DFT results

With HISS, we obtain for Sn on Y's site in cubic Y2O3 in Ia-3 (on the Y site with 6 O neighbours at a mean 2.28 Å, net spin 1 μB at charge 0 and 0 μB at charge -1) (remark: one charge is never the lowest (negative U); such barriers missed their lab check, and real ones can be far lower) a classical electron capture barrier at charge 0 from the configuration coordinate diagram of 0.13 eV and a Marcus barrier for electron capture in charge state 0 of 0.08 eV.

Calculations on interstitial C in monoclinic ZrO2 in P21/c (net spin 0 μB at charge +2 and 1 μB at charge +1) with HISS (remark: one charge is never the lowest (negative U); the host also self-traps holes; such barriers missed their lab check, and real ones can be far lower) yield a hole capture barrier E_b (classical, CCD, initial charge state q = +1) of 0.91 eV and a Marcus barrier for hole capture in charge state +1 of 1.15 eV.

Calculations on a complex of an Al atom occupying a Zn lattice site and a vacancy on the Zn sublattice (Al_Zn–V_Zn) in monoclinic InGaZnO4 in P2/m, no. 10 (ordered cations, spin moment of 1 μB in the 0 charge state and 0 μB in the -1 charge state) with HSE (remark: one charge is never the lowest (negative U); the carrier changes its orbital on the way; such barriers missed their lab check, and real ones can be far lower) yield a classical electron capture barrier at charge 0 from the configuration coordinate diagram of 0.11 eV, a Marcus barrier for electron capture in charge state 0 of 0.25 eV and a Marcus barrier for hole capture in charge state -1 of 0.02 eV.

With HISS, we obtain for an oxygen–zirconium divacancy (V_O–V_Zr) in ordered Hf0.5Zr0.5O2 in Pc, no. 7 (O position, neighbour shell 1 Hf + 2 Zr averaging 2.11 Å, spin moment 0 μB at q = 0, 1 μB at q = -1) (remark: one charge is never the lowest (negative U); the carrier changes its orbital on the way; one vibration describes it poorly; the host also self-traps holes; such barriers missed their lab check, and real ones can be far lower) a hole capture barrier E_b (classical, CCD, initial charge state q = -1) of 0.22 eV.

Calculations on a vanadium atom occupying a Si lattice site in sinoite (Si2N2O) (net magnetization 0 μB (q = +1), 1 μB (q = 0)) with HSE (remark: such barriers missed their lab check, and real ones can be far lower) yield a hole capture barrier E_b (classical, CCD, initial charge state q = 0) of 0.16 eV and a Marcus barrier for hole capture in charge state 0 of 0.14 eV.

Calculations on a complex of an O atom occupying a N lattice site and a vacancy on the N sublattice (O_N–V_N) in hexagonal GaN (net magnetization 1 μB (q = +1), 0 μB (q = 0)) with DD-r²SCAN (remark: such barriers missed their lab check, and real ones can be far lower) yield a classical electron capture barrier at charge +1 from the configuration coordinate diagram of 0.00 eV, a Marcus barrier for electron capture in charge state +1 of 0.00 eV, a hole capture barrier E_b (classical, CCD, initial charge state q = 0) of 1.60 eV and a Marcus barrier for hole capture in charge state 0 of 1.34 eV.

With HSE, we obtain for a Cr atom occupying a La lattice site (Cr_La) in A-type La2O3 (net magnetization 5 μB (q = -2), 4 μB (q = -3)) (remark: one charge is never the lowest (negative U); the spin is unsure; it has rearranged away from the named sites; such barriers missed their lab check, and real ones can be far lower) a classical electron capture barrier at charge -2 from the configuration coordinate diagram of 0.06 eV.

Calculations on a complex of Si on the C site and interstitial F (Si_C–F_i) in 4H-SiC (C(h) site, total magnetization 0 μ_B (q = +1) and 1 μ_B (q = 0), metastable structure at q = +1) with r²SCAN (remark: one charge is never the lowest (negative U); the carrier changes its orbital on the way; one vibration describes it poorly; from an extrapolated curve; such barriers missed their lab check, and real ones can be far lower) yield a classical electron capture barrier at charge +1 from the configuration coordinate diagram of 0.13 eV, a Marcus barrier for electron capture in charge state +1 of 0.03 eV and a Marcus barrier for hole capture in charge state 0 of 0.01 eV.

Calculations on a B atom occupying a Mg lattice site (B_Mg) in cubic MgO in Fm-3m, no. 225 (net magnetization 0 μB (q = +1), 1 μB (q = 0)) with r²SCAN (remark: such barriers missed their lab check, and real ones can be far lower) yield a hole capture barrier E_b (classical, CCD, initial charge state q = 0) of 1.40 eV.

With HISS, we obtain for a C atom occupying a Si lattice site (C_Si) in beta-Si3N4 (net magnetization 1 μB (q = -3), 0 μB (q = -4)) (remark: one charge is never the lowest (negative U); it has rearranged away from the named sites; the same atoms are lower as another defect; an unsure charge correction; the carrier changes its orbital on the way; such barriers missed their lab check, and real ones can be far lower) a classical electron capture barrier at charge -3 from the configuration coordinate diagram of 0.64 eV, a Marcus barrier for electron capture in charge state -3 of 0.25 eV and a Marcus barrier for hole capture in charge state -4 of 1.69 eV.

With HISS, we obtain for As on Si's site next to C on O's site in α-quartz SiO2 in P3221 (net spin 1 μB at charge 0 and 0 μB at charge -1) (remark: it has rearranged away from the named sites; such barriers missed their lab check, and real ones can be far lower) a classical electron capture barrier at charge 0 from the configuration coordinate diagram of 0.54 eV and a Marcus barrier for electron capture in charge state 0 of 0.53 eV.

With HISS, we obtain for a complex of a substitutional In atom and interstitial Ni (In_Si–Ni_i) in c-Si (spin-polarized, total moment 1 μB at charge state 0 and 0 μB at charge state -1, not the lowest-energy structure but a metastable one at charge state -1) (remark: such barriers missed their lab check, and real ones can be far lower) a classical electron capture barrier at charge 0 from the configuration coordinate diagram of 0.17 eV, a Marcus barrier for electron capture in charge state 0 of 0.16 eV and a Marcus barrier for hole capture in charge state -1 of 1.95 eV.

With DD-r²SCAN, we obtain for a Re atom occupying a Ga lattice site (Re_Ga) in zinc-blende GaP in F-43m, no. 216 (net magnetization 1 μB (q = +1), 0 μB (q = 0)) (remark: from an extrapolated curve; such barriers missed their lab check, and real ones can be far lower) a hole capture barrier E_b (classical, CCD, initial charge state q = 0) of 0.33 eV.

Calculations on a Ru atom occupying a Ti lattice site (Ru_Ti) in tetragonal SrTiO3 (net magnetization 1 μB (q = -1), 0 μB (q = -2)) with HISS (remark: the carrier changes its orbital on the way; depends on the cell's size; may include a distortion of the host itself; from an extrapolated curve; such barriers missed their lab check, and real ones can be far lower) yield a hole capture barrier E_b (classical, CCD, initial charge state q = -2) of 2.35 eV.

With HISS, we obtain for an As atom occupying an O lattice site (As_O) in sapphire (Al2O3) (net magnetization 1 μB (q = 0), 0 μB (q = -1)) (remark: such barriers missed their lab check, and real ones can be far lower) a classical electron capture barrier at charge 0 from the configuration coordinate diagram of 1.73 eV and a Marcus barrier for electron capture in charge state 0 of 1.75 eV.

With DD-r²SCAN, we obtain for a Tc atom occupying a Sn lattice site (Tc_Sn) in tetragonal rutile SnO2 (net magnetization 1 μB (q = +2), 2 μB (q = +1)) (remark: such barriers missed their lab check, and real ones can be far lower) a classical electron capture barrier at charge +2 from the configuration coordinate diagram of 1.35 eV, a Marcus barrier for electron capture in charge state +2 of 1.26 eV, a hole capture barrier E_b (classical, CCD, initial charge state q = +1) of 0.03 eV and a Marcus barrier for hole capture in charge state +1 of 0.03 eV.

With HSE, we obtain for Ba on Hf's site next to Ta on Hf's site in monoclinic HfO2 in P21/c (net spin 0 μB at charge +1 and 1 μB at charge 0) (remark: one charge is never the lowest (negative U); from an extrapolated curve; such barriers missed their lab check, and real ones can be far lower) a classical electron capture barrier at charge +1 from the configuration coordinate diagram of 0.01 eV and a Marcus barrier for electron capture in charge state +1 of 0.08 eV.

Calculations on an Au atom occupying an In lattice site (Au_In) in cubic In2O3 (indium site having 6 oxygen neighbours, mean distance 2.18 Å, excess of spin-up over spin-down worth 0 μB at charge +2 and 1 μB at charge +1) with r²SCAN (remark: one charge is never the lowest (negative U); the host also self-traps holes; such barriers missed their lab check, and real ones can be far lower) yield a hole capture barrier E_b (classical, CCD, initial charge state q = +1) of 0.02 eV.

With HISS, we obtain for a Pt atom occupying a Ge lattice site (Pt_Ge) in tetragonal GeO2 (net magnetization 1 μB (q = +1), 0 μB (q = 0)) (remark: such barriers missed their lab check, and real ones can be far lower) a hole capture barrier E_b (classical, CCD, initial charge state q = 0) of 0.00 eV and a Marcus barrier for hole capture in charge state 0 of 0.00 eV.

With r²SCAN, we obtain for an Y atom occupying a Ca lattice site (Y_Ca) in cubic CaF2 in Fm-3m, no. 225 (spin-polarized, total moment 1 μB at charge state 0 and 0 μB at charge state -1, not the lowest-energy structure but a metastable one at charge state 0) (remark: one charge is never the lowest (negative U); such barriers missed their lab check, and real ones can be far lower) a classical electron capture barrier at charge 0 from the configuration coordinate diagram of 0.06 eV and a Marcus barrier for electron capture in charge state 0 of 0.06 eV.

With r²SCAN, we obtain for a C interstitial (C_i) in cubic diamond (C) (spin-polarized, total moment 1 μB at charge state -1 and 0 μB at charge state -2, not the lowest-energy structure but a metastable one at charge state -1) (remark: one charge would lose its carrier to a band; such barriers missed their lab check, and real ones can be far lower) a classical electron capture barrier at charge -1 from the configuration coordinate diagram of 0.04 eV and a Marcus barrier for electron capture in charge state -1 of 0.04 eV.

With DD-r²SCAN, we obtain for a N atom occupying an O lattice site (N_O) in anatase (TiO2) (net magnetization 0 μB (q = +7), 1 μB (q = +6)) (remark: it has rearranged away from the named sites; the same atoms are lower as another defect; one charge is never the lowest (negative U); an unsure charge correction; one vibration describes it poorly; from an extrapolated curve; such barriers missed their lab check, and real ones can be far lower) a classical electron capture barrier at charge +7 from the configuration coordinate diagram of 0.05 eV.

With HISS, we obtain for a complex of a N atom occupying an As lattice site and interstitial H (N_As–H_i) in cubic GaAs (spin-polarized, total moment 1 μB at charge state 0 and 0 μB at charge state -1, not the lowest-energy structure but a metastable one at charge state -1) (remark: such barriers missed their lab check, and real ones can be far lower) a classical electron capture barrier at charge 0 from the configuration coordinate diagram of 0.03 eV, a Marcus barrier for electron capture in charge state 0 of 0.03 eV and a Marcus barrier for hole capture in charge state -1 of 1.19 eV.

Calculations on a complex of a Ca atom occupying an Al lattice site and interstitial H (Ca_Al–H_i) in wurtzite AlN (net magnetization 1 μB (q = +1), 0 μB (q = 0)) with HISS (remark: such barriers missed their lab check, and real ones can be far lower) yield a hole capture barrier E_b (classical, CCD, initial charge state q = 0) of 0.00 eV and a Marcus barrier for hole capture in charge state 0 of 0.00 eV.

With HISS, we obtain for a Bi atom occupying a B lattice site (Bi_B) in cubic BAs (net magnetization 0 μB (q = +2), 1 μB (q = +1)) (remark: such barriers missed their lab check, and real ones can be far lower) a hole capture barrier E_b (classical, CCD, initial charge state q = +1) of 1.90 eV and a Marcus barrier for hole capture in charge state +1 of 1.83 eV.

With HISS, we obtain for a vacancy on the Se sublattice (V_Se) in zinc-blende ZnSe in F-43m, no. 216 (net magnetization 0 μB (q = +2), 1 μB (q = +1)) (remark: one charge is never the lowest (negative U); one vibration describes it poorly; from an extrapolated curve; such barriers missed their lab check, and real ones can be far lower) a classical electron capture barrier at charge +2 from the configuration coordinate diagram of 0.01 eV, a Marcus barrier for electron capture in charge state +2 of 0.02 eV, a hole capture barrier E_b (classical, CCD, initial charge state q = +1) of 0.30 eV and a Marcus barrier for hole capture in charge state +1 of 0.46 eV.